gas-phase ligand exchange Cu(P(CH3)3)(acac) + Al(CH3)3 → Cu(P(CH3)3)(CH3) + Al(acac)(CH3)2, acac: acetylacetonate
functional: PW6B95-D3(BJ)//ωB97X-D3(BJ)
remark: not checked against measurements; a far lower saddle may exist
activation enthalpy at 298 K (from separated reactants, singlet path): -43.1 kJ/mol

gas-phase ligand exchange TiCpCl3 + AlCl3 → TiCl4 + AlCpCl2
functional: PW6B95-D3(BJ)//ωB97X-D3(BJ)
remark: not checked against measurements
activation enthalpy at 298 K (from separated reactants, singlet path): 80.3 kJ/mol

the gas-phase protolysis MoO2(CH3O)Cl + CH3OH → MoO2(CH3O)2 + HCl
functional: PBE0-D3(BJ)//ωB97X-D3(BJ)
remark: the same calculation in ωB97M-V missed its lab check on activation energies
activation enthalpy at 298 K (from separated reactants, singlet path): 19.6 kJ/mol

gas-phase protolysis ScCp2Cl + N2H4 → Sc(NH2NH)CpCl + CpH
functional: ωB97M-V//ωB97X-D3(BJ)
remark: this method missed its lab check on activation energies; the saddle lies below the separated products
activation enthalpy at 298 K (from separated reactants, singlet path): 49.7 kJ/mol

the gas-phase oxidative addition RhCl(CO)2 + H2S → RhH(SH)Cl(CO)2
functional: PBE0-D3(BJ)//ωB97X-D3(BJ)
remark: the same calculation in ωB97M-V missed its lab check on activation energies
activation enthalpy at 298 K (from separated reactants, singlet path): -37.3 kJ/mol

gas-phase protolysis Nb((CH3)3CN)(N(CH3)2)3 + (CH3)3CNH2 → Nb((CH3)3CNH)((CH3)3CN)(N(CH3)2)2 + HN(CH3)2
functional: r2SCAN-D4//ωB97X-D3(BJ)
remark: the same calculation in ωB97M-V missed its lab check on activation energies
activation enthalpy at 298 K (from separated reactants, singlet path): 8.9 kJ/mol

the gas-phase abstraction Rh(EtCp)(cod) + H → Rh(cyclo[C(CH2CH2)CHCHCHCH])(cod) + H2, cod: 1,5-cyclooctadiene
functional: ωB97M-V//ωB97X-D3(BJ)
remark: this method missed its lab check on activation energies
activation enthalpy at 298 K (from separated reactants, doublet path): 36.2 kJ/mol

gas-phase protolysis SiH(N(CH3)2)(OH)2 + H2O → Si(N(CH3)2)(OH)3 + H2
functional: PBE0-D3(BJ)//ωB97X-D3(BJ)
remark: the same calculation in ωB97M-V missed its lab check on activation energies
activation enthalpy at 298 K (from separated reactants, singlet path): 112.0 kJ/mol